DFT results

formula  symmetry  method  result  experimental value
HfNF  Pmmn  r²SCAN+D4  ρ 8.96 g/cm³; ΔE vs. competing phases 81 meV atom⁻¹  -
HP-RbB3O5  -  DFT (r2SCAN)  ρ 3.37 g/cm³; ΔE vs. competing phases 11 meV atom⁻¹; cohesive energy per atom 6.30 eV/atom  -
TlAgSe  F-43m  r²SCAN+rVV10  ρ 8.55 g/cm³; ΔE vs. competing phases 145 meV atom⁻¹; cohesive energy per atom 2.90 eV/atom  TlAgSe (TiNiSi type, Pnma): density = 8.93 g/cm³ (X-ray diffraction)
BaO  P4/nmm  DFT (r2SCAN)  ρ 6.21 g/cm³; ΔE vs. competing phases 110 meV atom⁻¹; cohesive energy per atom 5.09 eV/atom  BaO (Fm-3m): density = 5.992 g/cm³, cohesive energy = 5.09 eV per atom
NbO2Cl  Pnma  PBE+D3  ρ 3.60 g/cm³  -
Ti7Ru4Cu4  I4/mmm  DFT (r2SCAN)  ρ 7.82 g/cm³; ΔE vs. competing phases 5 meV atom⁻¹; cohesive energy per atom 5.41 eV/atom; N(EF) 0.38 per eV per atom  -
AgPbSeI  P3m1  DFT (r2SCAN)  ρ 6.72 g/cm³; ΔE vs. competing phases 47 meV atom⁻¹; cohesive energy per atom 2.82 eV/atom  -
Lu3S4  I4/mmm  DFT (r2SCAN)  ρ 7.10 g/cm³; ΔE vs. competing phases 33 meV atom⁻¹; cohesive energy per atom 5.79 eV/atom; N(EF) 0.21 per eV per atom  -
Hg24Pb17Se11  Amm2  DFT (r2SCAN)  ρ 10.35 g/cm³; ΔE vs. competing phases 21 meV atom⁻¹; cohesive energy per atom 1.93 eV/atom; N(EF) 0.21 per eV per atom  -
HfSb2  I4/mcm  DFT (r2SCAN)  ρ 9.78 g/cm³; ΔE vs. competing phases 12 meV atom⁻¹; cohesive energy per atom 4.28 eV/atom; N(EF) 0.15 per eV per atom  -
RbSbTe2  R-3m  DFT (r2SCAN)  ρ 5.08 g/cm³; ΔE vs. competing phases 12 meV atom⁻¹; cohesive energy per atom 2.56 eV/atom  -
K2Ca3Si3O10  P-1  DFT (r2SCAN)  ρ 3.00 g/cm³; ΔE vs. competing phases -6 meV atom⁻¹; cohesive energy per atom 5.86 eV/atom  -
YbAg2Si2  I4/mmm  DFT (r2SCAN)  ρ 8.00 g/cm³; ΔE vs. competing phases -4 meV atom⁻¹; cohesive energy per atom 3.78 eV/atom; N(EF) 0.46 per eV per atom  -
Lu4B6O15  R3  DFT (r2SCAN)  ρ 4.78 g/cm³; ΔE vs. competing phases 133 meV atom⁻¹; cohesive energy per atom 6.94 eV/atom  -
Sb2TeSe2  Cm  rev-vdW-DF2  ρ 5.98 g/cm³; ΔE vs. competing phases 17 meV atom⁻¹  -
La2IrPtI  P-6m2  r²SCAN+rVV10  ρ 9.17 g/cm³; ΔE vs. competing phases 115 meV atom⁻¹; cohesive energy per atom 5.86 eV/atom; N(EF) 0.55 per eV per atom  -